cubic AuZn₃ in Pm-3m / r²SCAN / lowest optical phonon at the zone centre (negative if imaginary): 79.58 cm⁻¹
hexagonal V₂CN in P-6m2 / optB88-vdW / lowest optical phonon at the zone centre (negative if imaginary): 284.7 cm⁻¹
tetragonal Li₂CdSnS₄ in I-42m / PBEsol / lowest optical phonon at the zone centre (negative if imaginary): 69.88 cm⁻¹ / mean electronic relative permittivity: 5.298 / long-wavelength refractive index (mean over directions): 2.302 / birefringence (extraordinary less ordinary index): -0.092
cubic Mn₂RuSn in F-43m / PBEsol (remark: doubtful: the cells may be in different spin or electronic states, so their differences needn't come from the stated change) / lowest optical phonon at the zone centre (negative if imaginary): 136.2 cm⁻¹